First-principles data

When BaTaNb2O6 (#8) is calculated with PBEsol, the length of lattice vector a is 7.477 angstrom, the b is 12.08 angstrom, the unit cell dimension c is 3.069 angstrom, the mass density is 7.242 g cm⁻³, the mean nearest-neighbour (NN) spacing is 2.024 angstrom and the conventional-cell β is 96.83 degrees. We ran PBEsol on pyrochlore Lu2Ti2O7 and found that its length of lattice vector a is 9.918 angstrom, its mass density is 7.593 g cm⁻³ and its mean nearest-neighbour (NN) spacing is 1.999 angstrom. As measured, it has a = 10.011 Å and a density of 7290 kg/m³. We ran PBE+D3(BJ) on AlBN2 (#187) and found that its length of lattice vector a is 2.868 angstrom, its mass density is 2.080 g cm⁻³ and its mean nearest-neighbour (NN) spacing is 1.656 angstrom. When KTmCoF6 (P321) is calculated with PBE+U, the length of lattice vector a is 9.594 angstrom and the unit cell dimension c is 5.605 angstrom. We ran LDA on Ge5SiN8 (I-4) and found that its length of lattice vector a is 6.730 angstrom, its unit cell dimension c is 6.674 angstrom, its mass density is 5.530 g cm⁻³ and its mean nearest-neighbour (NN) spacing is 1.796 angstrom. When LaPbAlNbO6 (F-43m) (at 10 GPa) is calculated with PBE, the length of lattice vector a is 7.768 angstrom, the mass density is 7.964 g cm⁻³, the mean nearest-neighbour (NN) spacing is 2.065 angstrom, the shortest La nearest-neighbour distance is 2.747 angstrom, the longest La bond length in the first coordination shell is 2.747 angstrom and the volume change is -4.933 %. We ran PBEsol on HfCoVSi2 (#119) and found that its length of lattice vector a is 3.706 angstrom, its unit cell dimension c is 10.29 angstrom, its mass density is 8.096 g cm⁻³ and its mean nearest-neighbour (NN) spacing is 2.425 angstrom. When Rb2FBr (P4/mbm) is calculated with PBE, the length of lattice vector a is 8.108 angstrom, the unit cell dimension c is 3.937 angstrom, the mass density is 3.462 g cm⁻³, the mean nearest-neighbour (NN) spacing is 2.965 angstrom, the shortest F nearest-neighbour distance is 2.753 angstrom and the longest F bond length in the first coordination shell is 2.753 angstrom.